When the reaction Hf-O + CH3OH → Hf-OCH3 + H-O of one molecule with one Hf-O bond in HfSiO4 (amorphous) (at the transition state, at one 1.87 Å Hf–O bond picked for a low product, with the attacked Hf bonded to 6 O, and the leaving O to 2 Hf at 149° to the bond) is calculated with r2SCAN+rVV10 (remark: a learned potential made the glass; other bonds change too; the attacked bond doesn't fully break), the q_Bader(attacked Hf) is 2.65 e, the Bader charge of the leaving oxygen is -1.26 e, the net atomic charge of the molecule's O from Bader analysis is -1.24 e and the Bader charge q(H) of the transferred atom is 0.62 e.